Calculated properties

Crystal; System; Functional; Remark; Result
bare (100) face of TiN; bis(1-dimethylamino-2-propoxo)copper adsorbed, cell footprint 1.78 nm², gas pressure set to 10 Pa; transition-state theory on rev-vdW-DF2//r2SCAN+rVV10; "not checked against measurements; the adsorbed molecule has a nearly broken bond"; log10 θ_eq of the intact molecule at 250 °C, neglecting reactions 0.0
native-oxide model for ruthenium consisting of a disordered RuO₂ layer on Ru(0001) with 3.8 OH per square nanometre; dichlorobis(cyclopentadienyl)hafnium adsorbed, cell footprint 1.57 nm², gas pressure set to 10 Pa; transition-state theory on optB88-vdW//r2SCAN+rVV10; "not checked against measurements; includes a rearrangement of the surface; its electronic state is in doubt; one patch of a glass that a learned potential made"; log10 θ_eq of the intact molecule at 250 °C, neglecting reactions -0.7
bare (111) face of copper; "reaction Ru(EtCp)2 → C14H17Ru* + H* (by C-H scission; Ru(EtCp)2 = bis(ethylcyclopentadienyl)ruthenium) at a full inhibitor layer of butyl(dimethylamino)dimethylsilane (bound by SiMe2(nBu)(NMe2) → SiC8H20N* + ½ H2; 1.3 per nm²), cell footprint 1.48 nm², gas pressure set to 10 Pa"; transition-state theory on optB88-vdW//r2SCAN+rVV10; "not checked against measurements; an unconfirmed saddle; with estimated vibrations"; "Arrhenius activation energy of the surface reaction starting from the adsorbed state at 250 °C 1.78 eV; log10 of the rate constant from the adsorbed state in s⁻¹ at 250 °C -3.3; log k_b (base 10, backward reaction, s⁻¹) at 250 °C 2.7; log10 of the reactive sticking coefficient at 250 °C -12.0"
amorphous HfO₂ surface with an OH density of 6.7 nm⁻²; "reaction O-[C2H6ClSi]* + HfCl4 → O-HfCl3* + [C2H6ClSi]Cl at a full inhibitor layer of dichlorodimethylsilane (bound by SiMe2Cl2 + H* → SiC2H6Cl* + HCl; 3.3 per nm²), cell footprint 1.19 nm², gas pressure set to 10 Pa"; transition-state theory on rev-vdW-DF2//r2SCAN+rVV10; "not checked against measurements; from a constrained structure, not a true saddle; one patch of a glass that a learned potential made; with estimated vibrations"; log10 of the rate constant from the adsorbed state in s⁻¹ at 250 °C -9.4
Ru(0001), with a full layer of H in fcc hollows; "reaction RuCp2 → C10H9Ru* + H* (by C-H scission; RuCp2 = bis(cyclopentadienyl)ruthenium), 1.01 nm² cell"; RPBE//r2SCAN+rVV10; not checked against measurements; energy of the adsorbed products relative to the separated reactants, with surface annealing 2.13 eV
bare Mo(110); "reaction C7H15F3NSi* → CH2* + C6H13F3NSi* at a full inhibitor layer of (dimethylamino)dimethyl(3,3,3-trifluoropropyl)silane (bound by SiMe2(C2H4CF3)(NMe2) → SiC7H15NF3* + ½ H2; 2.0 per nm²), 1.54 nm² cell"; transition-state theory on r2SCAN+rVV10; "this method missed its lab check on layers' densities and losses; the reference surface relaxed to a lower form; with estimated vibrations"; "Arrhenius parameter E_a for the forward rate constant at 250 °C 0.32 eV; log10(A/s⁻¹) for the forward reaction at 250 °C 13.0; log10 of the first-order rate constant of the forward reaction in s⁻¹ at 250 °C 10.0; log10 of the forward rate per site in s⁻¹ at 250 °C, ignoring the reverse reaction 10.0"
α-cristobalite SiO2(101) with 4.9 single silanols per nm²; tricarbonyl(trimethylenemethane)ruthenium adsorbed, 1.63 nm² cell; transition-state theory on optB88-vdW//r2SCAN+rVV10; not checked against measurements; "Arrhenius E_des for intact molecular desorption at 250 °C 0.59 eV; 150 °C rate constant for desorption as the intact molecule, as log10(k/s⁻¹) 9.7; 250 °C rate constant for desorption as the intact molecule, as log10(k/s⁻¹) 11.0; 350 °C rate constant for desorption as the intact molecule, as log10(k/s⁻¹) 11.9; 450 °C rate constant for desorption as the intact molecule, as log10(k/s⁻¹) 12.5"
bare (0001) face of cobalt; "reaction Hf(OiPr)4 → C12H27HfO4* + H* (by C-H scission; Hf(OiPr)4 = tetraisopropoxohafnium), cell footprint 1.47 nm², gas pressure set to 10 Pa"; transition-state theory on r2SCAN+rVV10; "this method missed its lab check on sticking probabilities; assumes that the H is carried off; with estimated vibrations"; "log10(r_net / s⁻¹) per site at 150 °C, competing reactions neglected 3.4; log10(r_net / s⁻¹) per site at 250 °C, competing reactions neglected 4.0; log10(r_net / s⁻¹) per site at 350 °C, competing reactions neglected 4.0; log10(r_net / s⁻¹) per site at 450 °C, competing reactions neglected 4.0"
H-capped germanium (100)-(2×1) surface, one H on each atom of the dimers; reaction Si2H6 → SiH3* + SiH3*, 1.28 nm² of surface per supercell; rev-vdW-DF2//r2SCAN+rVV10; "r2SCAN+rVV10 missed its lab check on barriers; a lower path may exist"; "activation barrier relative to the adsorbed state 2.29 eV; apparent activation energy relative to the separated reactants 1.95 eV"
amorphous Al₂O₃ surface with an OH density of 7.2 nm⁻²; "reaction O-H* + MoCl5 → O-MoCl4* + HCl at a full inhibitor layer of phenylphosphonic acid (bound by PhPO3H2 + OH* → PC6H6O3* + H2O; 3.6 per nm²), less one molecule per cell,, cell footprint 1.11 nm², gas pressure set to 10 Pa"; transition-state theory on optB88-vdW//r2SCAN+rVV10; "not checked against measurements; one patch of a glass that a learned potential made; the slab has a lower form; with estimated vibrations"; "Arrhenius activation energy of the surface reaction starting from the adsorbed state at 400 °C 1.25 eV; log10 of the rate constant from the adsorbed state in s⁻¹ at 400 °C 3.8; log k_b (base 10, backward reaction, s⁻¹) at 400 °C 12.4; log10 of the reactive sticking coefficient at 400 °C -6.5"
hydroxylated wurtzite ZnO(0001), with 5.6 bridging OH per nm²; "reaction O-H* + HfCl4 → O-HfCl3* + HCl at a full inhibitor layer of aniline (bound by aniline + OH* → C6H6N* + H2O; 4.9 per nm²), less one molecule per cell,, 1.44 nm² cell"; r2SCAN+rVV10; "not checked against measurements; other bonds change too; the polar slab has an unscreened field; the reference layer relaxed to a lower form"; reaction energy from the separated reactants to the separated products 0.59 eV
(0001) face of 4H-SiC with a single hydrogen atom on every outermost silicon; reaction Si-H* + Hf(OtBu)4 → Si-OtBu* + HfH(OtBu)3 (Hf(OtBu)4 = tetrakis(tert-butoxo)hafnium), 1.56 nm² of surface per supercell; r2SCAN+rVV10; "this method missed its lab check on barriers; a lower path may exist; on the hexagonally stacked one of this polytype's two terraces"; "activation barrier relative to the adsorbed state 2.96 eV; apparent activation energy relative to the separated reactants 2.28 eV"
amorphous WO3 with 4.1 OH per nm² (a model of tungsten's native oxide); "reaction O-H* + HfCl4 → O-HfCl3* + HCl at a full inhibitor layer of 3-hexyne (bound by hexyne + H* → C6H11*; 2.7 per nm²), less one molecule per cell,, 1.46 nm² cell"; r2SCAN+rVV10; one patch of a glass that a learned potential made; "Bader charge on the reacting H atom in the transition state 0.37 e; Bader charge on the reacting Hf atom in the transition state 2.54 e; Bader charge on the reacting Cl atom in the transition state -0.35 e"
(0001) surface of wurtzite CoO bearing 5.7 bridging OH groups per square nanometre, representing cobalt native oxide; "reaction Ru(tmm)(CO)3 → C7H5O3Ru* + H* (by C-H scission, and then H2O leaves to the gas; Ru(tmm)(CO)3 = tricarbonyl(trimethylenemethane)ruthenium) at a full inhibitor layer of aniline (bound by aniline + OH* → C6H6N* + H2O; 3.6 per nm²), cell footprint 1.40 nm², gas pressure set to 10 Pa"; transition-state theory on optB88-vdW//r2SCAN+rVV10; "not checked against measurements; an upper limit; from a constrained structure, not a true saddle; other bonds change too; this method nearly closes the oxide's gap; with estimated vibrations"; log k_b (base 10, backward reaction, s⁻¹) at 250 °C 8.9
Cu2O(100) with 5.6 bridging OH per nm² (a model of copper's native oxide), carrying the product of O-H* + Mo(MeCp)(CO)2(NO) → O-Mo(CO)2(NO)* + MeCpH; reaction Mo(CO)2(NO)* + H2 → Mo(CO)(NO)(H2)* + CO, 1.43 nm² of surface per supercell; r2SCAN+rVV10; "the reference surface relaxed to a lower form; the surface rearranged as it relaxed"; "Bader charge on the reacting Mo atom in the transition state 1.55 e; Bader charge on the reacting C atom in the transition state 1.18 e"
bare cubic-phase TaN(100) with a distortion; reaction RuCpEt(CO)2 → Ru(C5H5)(CO)2* + Et* (RuCpEt(CO)2 = dicarbonyl(cyclopentadienyl)(ethyl)ruthenium), 1.54 nm² of surface per supercell; optB88-vdW//r2SCAN+rVV10; "not checked against measurements; a structure isn't fully relaxed; its electronic state is in doubt; the ideal slab's distortion is peculiar to this cell"; energy of the adsorbed products relative to the separated reactants, with surface annealing -3.77 eV
bare (111) face of platinum; "reaction C2H3O2* → CH3* + CO2 at a full inhibitor layer of acetic acid (bound by AcOH → C2H3O2* + ½ H2; 7.2 per nm²), 1.67 nm² of surface per supercell"; rev-vdW-DF2//r2SCAN+rVV10; r2SCAN+rVV10 missed its lab check on layers' densities and losses; "ΔE_rxn to the adsorbed products 0.23 eV; reaction energy with products at infinite separation 0.43 eV; desorption energy E_des of the gas-phase product 0.20 eV"
amorphous Ta2O5 with 4.7 OH per nm²; "reaction O-[C5H13O2Si]* + MoCl5 → O-MoCl4* + [C5H13O2Si]Cl at a full inhibitor layer of trimethoxy(propyl)silane (bound by Si(nPr)(OMe)3 + H* → SiC5H13O2* + CH4O; 1.6 per nm²), 1.27 nm² cell, gas at 10 Pa"; transition-state theory on r2SCAN+rVV10; "not checked against measurements; an unconfirmed saddle; one patch of a glass that a learned potential made; the slab has a lower form; with estimated vibrations"; "log10(r_net / s⁻¹) per site at 250 °C, competing reactions neglected -6.0; log10(r_net / s⁻¹) per site at 400 °C, competing reactions neglected -4.8; log10(r_net / s⁻¹) per site at 550 °C, competing reactions neglected -4.0"
clean C54-TiSi₂(001) surface; "reaction [C2H5O]* + MoO2Cl2 → Cl* + [C2H5O]MoO2Cl at a full inhibitor layer of ethanol (bound by EtOH → C2H5O* + H*; 5.1 per nm²), cell footprint 1.57 nm², gas pressure set to 10 Pa"; transition-state theory on r2SCAN+rVV10; "not checked against measurements; from a constrained structure, not a true saddle; the slab has a lower form; the top may be a constrained point on the way into the layer; with estimated vibrations"; "Arrhenius activation energy of the surface reaction starting from the adsorbed state at 400 °C 0.21 eV; log₁₀ of the Arrhenius prefactor for the surface reaction starting from the adsorbed state, in s⁻¹, at 400 °C 10.4; log10 of the rate constant from the adsorbed state in s⁻¹ at 400 °C 8.8; log10 of the reactive sticking coefficient at 400 °C -4.5"
bare (110) face of tungsten; "reaction W(CO)6 → W(CO)5* + CO* at a full inhibitor layer of aniline (bound by aniline → C6H6N* + ½ H2; 2.7 per nm²), less one molecule per cell,, 1.48 nm² of surface per supercell"; optB88-vdW//r2SCAN+rVV10; "not checked against measurements; other bonds change too"; reaction energy with the products still adsorbed, referenced to the separated reactants -3.42 eV
(0001)-oriented β-Si₃N₄ surface functionalized with chlorine at 6.0 atoms/nm² and NH at 6.0 groups/nm²; bis(ethylcyclopentadienyl)ruthenium adsorbed, cell footprint 1.50 nm², gas pressure set to 10 Pa; transition-state theory on ωB97M-V//r2SCAN+rVV10; not checked against measurements; log10 θ_eq of the intact molecule at 250 °C, neglecting reactions -7.6
H/Si₀.₅Ge₀.₅(100)-(2×1) (two H per dimer, one on each atom); reaction Si-H* + MoF6 → Si-F* + MoHF5, 1.22 nm² of surface per supercell; r2SCAN+rVV10; one random arrangement of the alloy; interatomic distance across the newly formed Si–F bond in the relaxed product 1.61 Å
hydroxylated hexagonal La2O3(0001), with 10.0 OH per nm²; reaction O-H* + RuO4 → O-RuO3(OH)*, 1.20 nm² cell; rev-vdW-DF2//r2SCAN+rVV10; "r2SCAN+rVV10 missed its lab check on barriers; the slab has a lower form; the surface has many forms, and lower ones may exist"; apparent activation energy relative to the separated reactants -0.32 eV
Si(100)-(2×1), with one NH2 and one H on each dimer, and every NH2 on the same side of the row; reaction N-H* + MoCl5 → N-MoCl4* + HCl, 1.18 nm² cell, gas at 10 Pa; transition-state theory on r2SCAN+rVV10; "this method missed its lab check on sticking probabilities; a higher saddle may lie on the way; other bonds change too; the adsorbed by-product has given its proton to another atom; the saddle covers only part of the step; the saddle may be that of another motion"; log k_b (base 10, backward reaction, s⁻¹) at 250 °C 9.3
hydroxylated (1̄11) surface of monoclinic ZrO₂, with 4.5 bridging OH groups per nm²; tris(acetylacetonato)ruthenium adsorbed, 1.33 nm² of surface per supercell; optB88-vdW//r2SCAN+rVV10; "not checked against measurements; a lower, reacted state exists"; molecular E_ads, negative for exothermic adsorption -1.48 eV
Si(100)-(2×1) with one OH and one H per dimer, the OH all facing the same side of the row, vs. amorphous SiO₂ having 4.1 OH per nm²; initial uptake of bis(cyclopentadienyl)ruthenium with no inhibitor, p_precursor = 10 Pa; transition-state theory on r2SCAN+rVV10 (no better than guessing on published processes); "this method missed its lab check on sticking probabilities; first steps on ideal surfaces, not a film's selectivity; one patch of a glass that a learned potential made; the slab has a lower form; this approach missed its lab check on selectivity; uptake on hydroxylated Si may be too high"; "base-10 logarithm of the ratio of the uptake rate on hydroxylated Si to that on SiO₂ at 150 °C -2.9; base-10 logarithm of the ratio of the uptake rate on hydroxylated Si to that on SiO₂ at 250 °C -2.5; base-10 logarithm of the ratio of the uptake rate on hydroxylated Si to that on SiO₂ at 350 °C -2.7"